Computed values

DFT (r2SCAN) predicts that polar o-Hf0.75Zr0.25O2 with 3.12% of the cations replaced by Sr and 1.56% of the O sites left vacant as compensation (zero external stress, one special quasi-random Hf23Zr8SrO63 cell, domain-wall-free switching with interchange of the spacer and polar layers) (remark: not checked against measurements) has an energy of the reversed state relative to the start, with the dopants left in place of 19.5 meV per formula unit and a spontaneous polarization (half the charge switched along c) of 47.1 μC/cm². DFT (LDA) gives vacancy-compensated, anion-doped Pca2₁ HfO2 with N on 3.12% of anion sites and 1.56% of O sites empty ((111) orientation, 0% equibiaxial strain, Hf32O61N2 simulation cell, homogeneous P reversal via polar/spacer layer role exchange) (remark: not checked against measurements) an energy of the reversed state relative to the start, with the dopants left in place of 35.2 meV per formula unit and a spontaneous polarization (half the charge switched along c) of 54.4 μC/cm². DFT-PBEsol predicts that Y,V-codoped polar orthorhombic HfO2 (Pca2₁) with 6.25% Y and 6.25% V on the cation sites (zero external stress, one special quasi-random Hf28Y2V2O64 cell, domain-wall-free switching with interchange of the spacer and polar layers) (remark: not checked against measurements) has an energy of the reversed state relative to the start, with the dopants left in place of 0.8 meV per formula unit and a spontaneous polarization (half the charge switched along c) of 47.5 μC/cm². DFT-PBEsol predicts that HfO2, polar orthorhombic Pca21 structure, O sublattice 3.12% vacant with no charge compensation ((111) orientation, +2% equibiaxial strain, Hf32O62 simulation cell, homogeneous P reversal via polar/spacer layer role exchange) (remark: not checked against measurements) has an energy of the reversed state relative to the start, with the dopants left in place of 15.5 meV per formula unit and a spontaneous polarization (half the charge switched along c) of 49.9 μC/cm². r²SCAN+rVV10 predicts that Mg,Mo-codoped polar orthorhombic ZrO2 (Pca2₁) with 3.12% Mg and 3.12% Mo on the cation sites (zero external stress, one special quasi-random Zr30MgMoO64 cell, domain-wall-free switching with interchange of the spacer and polar layers) (remark: not checked against measurements) has an energy of the reversed state relative to the start, with the dopants left in place of -1.6 meV per formula unit and a spontaneous polarization (half the charge switched along c) of 52.4 μC/cm². DFT (LDA) predicts that La-substituted polar orthorhombic HfO2 with La on 6.25% of cation sites, having compensating vacancies on 1.56% and uncompensated vacancies on 3.12% of its O sites (σ = 0, Hf30La2O61 SQS (one configuration), homogeneous P reversal through Pbcm, O anions traversing the metal planes) (remark: not checked against measurements; an electronic state is unsure; a structure wasn't relaxed in its final electronic state) has an energy of the reversed state relative to the start, with the dopants left in place of 7.4 meV per formula unit. DFT (r2SCAN) gives Ca,W-codoped polar orthorhombic HfO2 (Pca2₁) with 6.25% Ca and 6.25% W on the cation sites (zero external stress, one special quasi-random Hf28Ca2W2O64 cell, domain-wall-free switching with interchange of the spacer and polar layers) (remark: not checked against measurements) an energy of the reversed state relative to the start, with the dopants left in place of -4.1 meV per formula unit and a spontaneous polarization (half the charge switched along c) of 51.3 μC/cm². DFT (LDA) predicts that polar orthorhombic (Pca21) ZrO2 with Ti on 12.5% of the cation sites ((001) layer under equibiaxial strain of +2%, one Zr28Ti4O64 special quasi-random cell, domain-wall-free switching with interchange of spacer and polar sublayers) (remark: not checked against measurements) has an energy of the reversed state relative to the start, with the dopants left in place of -2.2 meV per formula unit and a spontaneous polarization (half the charge switched along c) of 43.3 μC/cm². DFT (r2SCAN) predicts that polar o-HfO2 with 12.5% of the cations replaced by Cr and 3.12% of the O sites left vacant as compensation (zero external stress, one special quasi-random Hf28Cr4O62 cell, domain-wall-free switching with interchange of the spacer and polar layers) (remark: not checked against measurements) has an energy of the reversed state relative to the start, with the dopants left in place of 37.8 meV per formula unit and a spontaneous polarization (half the charge switched along c) of 42.5 μC/cm². DFT-PBEsol predicts that vacancy-compensated, anion-doped Pca2₁ ZrO2 with N on 3.12% of anion sites and 1.56% of O sites empty ((111) film strained +2% biaxially, Zr32O61N2 model cell, polarization reversed uniformly by way of the tetragonal structure) (remark: not checked against measurements; the tetragonal structure is distorted) has an energy of the reversed state relative to the start, with the dopants left in place of 5.8 meV per formula unit and a spontaneous polarization (half the charge switched along c) of 44.3 μC/cm². DFT (LDA) gives polar o-HfO2 with 6.25% of the cations replaced by Sr and 3.12% of the O sites left vacant as compensation (ε = -2% (biaxial), (001) film, Hf30Sr2O62 SQS supercell, uniform P reversal, oxygen moving across the cation planes via a Pbcm structure) (remark: not checked against measurements) an energy of the reversed state relative to the start, with the dopants left in place of -0.1 meV per formula unit and a spontaneous polarization (half the charge switched along c) of 62.5 μC/cm². r²SCAN+rVV10 predicts that Ca,Nb-codoped polar orthorhombic HfO2 (Pca2₁) with 6.25% Ca and 12.5% Nb on the cation sites (zero external stress, one special quasi-random Hf26Nb4Ca2O64 cell, domain-wall-free switching with interchange of the spacer and polar layers) (remark: not checked against measurements) has an energy of the reversed state relative to the start, with the dopants left in place of 4.4 meV per formula unit and a spontaneous polarization (half the charge switched along c) of 53.2 μC/cm². DFT (r2SCAN) gives Hf0.5Zr0.5O2, polar orthorhombic Pca21 structure, O sublattice 3.12% vacant with no charge compensation ((111) layer under equibiaxial strain of +2%, one Hf16Zr16O62 special quasi-random cell, domain-wall-free switching with interchange of spacer and polar sublayers) (remark: not checked against measurements) an energy of the reversed state relative to the start, with the dopants left in place of 12.9 meV per formula unit and a spontaneous polarization (half the charge switched along c) of 47.0 μC/cm².